| formula | space group | method | remark | result |
|---|---|---|---|---|
| Tl2PtCl4Br2 | I4/mmm | DD-PBE0 | - | calculated widest gap near the Fermi level 2.854 eV; calculated gap between filled and empty levels 2.854 eV |
| BInSb2 | P3m1 | MACE-MPA-0 (machine-learned potential) | without LO-TO splitting | highest zone-center phonon 457 cm-1 |